Computed values

Formula	Space group	Method	Result
CdCeCsSe<sub>3</sub>	Cmcm, orthorhombic	r2SCAN+rVV10	closest Cd–Se contact distance 2.61 Å; closest Ce–Se contact distance 3.00 Å; closest Cs–Se contact distance 3.61 Å
KW2O5(AsO4)	P212121	DFT (r2SCAN)	closest As–O contact distance 1.66 Å; closest W–O contact distance 1.71 Å; closest K–O contact distance 2.64 Å